Within PBEsol, the (100) facet of Mo3WC4 in Pmn2_1 (thickness t = 7.2 Å) is found to have a work function of 4.42 eV.

A nanosheet of AsSe2 in C2/m (number of layers: 5) was studied in HSE06+D3, where its mean distance to the closest neighbouring atom equals 2.360 angstrom, its z_max − z_min of the atomic positions equals 24.72 angstrom and its avg. interlayer spacing equals 5.416 angstrom.